Computed values

According to ωB97X-D3(BJ), the transition state of the gas-phase protolysis Mo(CH2CHCH2)Cp(CO)2 + HBr → MoCpBr(CO)2 + CH3CHCH2 (singlet path) has a H-C distance (forming bond) of 1.36 Å and a H-C Mayer bond order (forming bond) of 0.41. At the ωB97X-D3(BJ) level, the transition state of the gas-phase protolysis Ru(dmpd)2 + HI → Ru(dmpd)I + Hdmpd (singlet path, step 2 of 2; Hdmpd: 2,4-dimethyl-1,3-pentadiene, dmpd: 2,4-dimethylpentadienyl) shows a H-C distance (bond that the reaction forms) of 1.12 Å and a H-C Mayer bond order (bond that the reaction forms) of 0.85. At the ωB97X-D3(BJ) level, the transition state of the gas-phase protolysis Rh(MeCp)(chd) + HCOOH → Rh(HCOO)(chd) + MeCpH (singlet path; MeCpH: 1-methylcyclopentadiene, chd: 1,3-cyclohexadiene) shows a H-C distance (forming bond) of 1.43 Å and a H-C Mayer bond order (forming bond) of 0.45. At the ωB97X-D3(BJ) level, the entrance-channel complex of the gas-phase Ta(CH₃)Cl₂F₂ + HF → TaCl₂F₃ + CH₄ protolysis (singlet) shows a H-C distance (bond that the reaction forms) of 3.51 Å and a H-C Mayer bond order (bond that the reaction forms) of 0.00.